DFT results

Task: estimate the PBEsol on r2SCAN geometries result for Zr diffusing by the vacancy mechanism in niobium(IV) carbide [Fm-3m] (on the Nb sublattice, in a pair with one Nb vacancy) (remark: not checked against measurements; the ideal crystal is unstable in this method; activation energies built on it missed their lab check).
Answer: activation energy for migration in three dimensions 5.28 eV and maximum saddle-point energy of the dopant-moving jumps, with the lowest dopant–vacancy pair as zero 5.18 eV

Task: estimate the r2SCAN+rVV10 result for a shorted capacitor of wurtzite Al0.67Sc0.33N (0001) between Ti-ended TiN(111) electrodes (8 cation planes thick, ordered alloy with zigzag chains of the rarer cation, rock-salt TiN strained to fit the film, abrupt single-domain model, with Mo in place of the metal of the electrode's first plane at its top interface, polarized away from the top interface, planes counted from the interface that the polarization points away from) (remark: not checked against measurements; the electrode is strained by up to 5.6%; an electrode reconstructed).
Answer: out-of-plane polar cation–anion displacement in cation layer 1 0.58 angstrom, out-of-plane polar cation–anion displacement in cation layer 2 0.52 angstrom, out-of-plane polar cation–anion displacement in cation layer 3 0.52 angstrom, out-of-plane polar cation–anion displacement in cation layer 4 0.53 angstrom, out-of-plane polar cation–anion displacement in cation layer 5 0.53 angstrom and out-of-plane polar cation–anion displacement in cation layer 6 0.53 angstrom

Q: What does r²SCAN give for In migration along the Σ5 (210)[001] symmetric tilt grain boundary in fcc Ir (remark: this method missed its lab check)?
A: The activation energy for diffusion along [001] (including any defect formation energy) is 3.04 eV, the activation energy for diffusion along [1-20] (including any defect formation energy) is 3.30 eV, the activation energy in the easiest direction minus the bulk value is -0.90 eV and the Qgb − Qv + E_seg (minimum over directions, E_seg < 0 for segregation) is -2.02 eV.

Q: What does LAK on r2SCAN geometries give for an O atom (bonded to 2 Ga and 1 Zn; 3.22 Å from the defect) at interstitial H (charge +1; as a hydroxyl; nearest metals Zn at 2.4 Å, Ga at 2.5 Å, Ga at 2.5 Å, In at 2.7 Å and In at 2.8 Å) in amorphous 1:4:1 indium-gallium-zinc oxide (remark: such values missed their lab check; a learned potential made the glass)?
A: The NQCC C_Q for ¹⁷O is 5.13 MHz.

Task: estimate the LAK on r2SCAN geometries result for an O atom (bonded to 1 In, 1 Ga and 1 Zn; 2.65 Å from the defect) at an O vacancy holding one H (charge +1; as H on metal; the missing O was bonded to 2 In, 1 Ga and 1 Zn; nearest metals Ga at 1.6 Å, Zn at 2.1 Å, In at 2.4 Å, In at 2.5 Å and Ga at 3.2 Å) in amorphous In-Ga-Zn oxide (In:Ga:Zn = 4:1:1) (remark: such values missed their lab check; a learned potential made the glass).
Answer: NQCC C_Q for ¹⁷O 5.51 MHz

Task: estimate the ωB97M-V//r2SCAN+rVV10 result for ZrCl4 on a GaAs(110) slab terminated by one OH per top Ga atom and one H per top As atom (intact molecule, surface coverage 0.74 nm^-2) (remark: not checked against measurements; the surface is metastable, as it has a lower form; at best metastable, as a reacted form is lower in r2SCAN+rVV10).
Answer: ΔE_ads (negative means binding) -1.82 eV

Q: What does r2SCAN molecular dynamics give for one impact of a neutral 35 eV Ar atom on restructured amorphous Si3N4 with fluorine and NH (straight down the normal, aimed 1.77 Å off the H atom sitting 0.7 Å above the top and 1.30 Å off the N atom at the top, slab at 0 K) (remark: not checked against measurements; one trajectory, not a mean; a learned potential made the glass)?
A: The kinetic energy of the scattered Ar is 2.66 eV, the retained energy fraction of reflected Ar is 7.6 %, the final polar angle of the scattered Ar atom relative to the surface normal is 29 deg and the θ_scat of reflected Ar (measured from the incident direction) is 151 deg.

Q: What does LC-ωPBE-D3(BJ)/SMD//B3LYP-D4 give for the breaking of the silicon–silicon bond in SiH3-SiH3 (a molecular model of silicon) by the OH⁻ ion in water (microsolvated with 1 extra H2O, 1 mol·L⁻¹ etchant, associative (via adduct)) (remark: this method missed its lab check; the change with temperature is unreliable; with so few waters the barrier may be far off)?
A: The lg(k/s⁻¹) per bond from Eyring theory at 80 °C and c(etchant) = 1 mol/L is 5.8.

Task: estimate the r²SCAN result for (Sc, W) co-doped monoclinic HfO2 (P21/c) with 12.5% Sc and 6.25% W on the cation sites (fully relaxed, single Hf26Sc4W2O64 SQS) (remark: not checked against measurements).
Answer: average ion-clamped dielectric constant ε∞ 4.70

Task: estimate the collision-limit rate theory on ωB97M-V//ωB97X-D3(BJ) result for the gas-phase ligand-exchange reaction WH3Br2 + BH3 → WH4Br + BH2Br (remark: not checked against measurements; no saddle was found, and the real rate may be far lower; one step's saddle wasn't found in DFT; the pair may be trapped as a complex; strong spin-orbit coupling is left out).
Answer: log10 of an upper bound on the fraction of collisions that lead to reaction at 100 °C in the high-pressure limit -8.6, log10 of an upper bound on the fraction of collisions that lead to reaction at 200 °C in the high-pressure limit -6.6, log10 of an upper bound on the fraction of collisions that lead to reaction at 300 °C in the high-pressure limit -5.3 and log10 of an upper bound on the fraction of collisions that lead to reaction at 400 °C in the high-pressure limit -4.4

Q: What does r2SCAN ΔSCF give for an In atom (with a share of the trapped electrons; neighbours O at 2.15, 2.23, 2.25 and 2.31 Å; nearest metal Ga at 2.74 Å; 1.59 Å from the defect) at an O vacancy (charge 0; the missing O was bonded to 1 In and 2 Ga; nearest metals In at 1.6 Å, Ga at 1.7 Å, Ga at 2.4 Å, Ga at 3.2 Å and Ga at 3.7 Å) in amorphous In-Ga oxide (In:Ga = 1:2) (remark: not checked against measurements; a learned potential made the glass)?
A: The ΔBE(In 3d) relative to the In mean in the defect-free film is -0.15 eV.

Task: estimate the RPBE on r2SCAN geometries result for a Ga(i) center in tantalum monocarbide [Fm-3m] (remark: not checked against measurements; it pushes an atom of C off its site).
Answer: E_sol(Ga) vs. bulk Ga 8.75 eV

Q: What does DD-r2SCAN + one-dimensional multiphonon theory with HSE06 coupling give for the (Ca(Al)–V(N)) defect complex in wurtzite aluminium nitride (N↑ − N↓ equivalent to 0 μB at q = 0 and 1 μB at q = -1) (remark: from an extrapolated curve; such values missed their lab check badly, and real capture can be far faster)?
A: The direct nonradiative multiphonon electron capture cross section at room temperature, initial charge state 0 is 3.1e-17 cm².

Q: What does r²SCAN give for an O atom (bonded to 4 In at 2.09 to 2.29 Å) in amorphous In-Ga oxide (In:Ga = 3:1) (defect-free, quenched sample 5) (remark: such values missed their lab check; a learned potential made the glass)?
A: The NQCC C_Q for ¹⁷O is -1.48 MHz and the asymmetry parameter η of the electric field gradient tensor is 0.42.

Task: estimate the DD-PBE0 on HSE06 geometries result for the (Mg(Hf)–Cu(i)) defect complex in monoclinic hafnium dioxide [P21/c] (charge +2, spin 1/2, about C1 symmetry, nucleus: Mg with 7 O at 2.02 to 2.44 Å and 1 Cu at 2.49 Å, part of the defect, 2.15 Å from the atom with the most spin) (remark: the isotropic part lacks core polarization).
Answer: ²⁵Mg isotropic hyperfine coupling constant 2.05 MHz and axial component b of the ²⁵Mg hyperfine tensor (A∥ = A_iso + 2b) -0.31 MHz

Q: What does r2SCAN+rVV10 give for a shorted metal-ferroelectric-metal structure of Pca2_1 Hf0.5Zr0.5O2(111) with Ru(0001) as top and bottom electrodes (6 cation planes thick, ordered alloy, hcp Ru strained to fit the film, abrupt single-domain model, polarization counted from cubic fluorite, polarized from bottom to top, with one added O atom just above cation plane 4 from the bottom (by its place in the cubic fluorite), one per 45 Å², neutral cell) (remark: not checked against measurements; the added atom left the layer that it was put in)?
A: The distance from the added O to the nearest Ru after relaxation is 1.97 angstrom, the distance from the added O to the nearest O (after relaxation) is 2.42 Å and the distance from the added O to the nearest Hf after relaxation is 1.99 angstrom.